Simulation summary

According to r2SCAN+rVV10, CsAuPaTe3 (cesium gold protactinium telluride) (Cmcm) has a nearest neighbours (Au–Te) of 2.75 Å, a nearest neighbours (Pa–Te) of 3.08 Å and a nearest neighbours (Cs–Te) of 3.79 Å.
According to r2SCAN+U, YMnO4 (yttrium manganese oxide) (I4_1/amd) has a nearest neighbours (Mn–O) of 1.69 Å and a nearest neighbours (Y–O) of 2.31 Å.